{"compound": "MgPSeS2", "space_group": "C2/m, monoclinic", "system": "sulfur vacancy", "method": "hybrid DFT (HSE06)", "charge-state transition level (+/0) referenced to the VBM [eV]": 0.29, "charge-state transition level (+/0) under the CBM [eV]": 3.16, "charge-state transition level (0/−) referenced to the VBM [eV]": 3.16, "charge-state transition level (0/−) under the CBM [eV]": 0.29, "charge-state transition level (−/2−) referenced to the VBM [eV]": 3.28, "charge-state transition level (−/2−) under the CBM [eV]": 0.17}
{"compound": "cubic BaSnO3", "space_group": "Pm-3m, cubic", "system": "nitrogen substitutional on oxygen", "method": "r2SCAN with HSE06 band edges", "charge-state transition level (+/0) referenced to the VBM [eV]": 1.33, "charge-state transition level (+/0) under the CBM [eV]": 1.18, "charge-state transition level (0/−) referenced to the VBM [eV]": 2.30, "charge-state transition level (0/−) under the CBM [eV]": 0.21}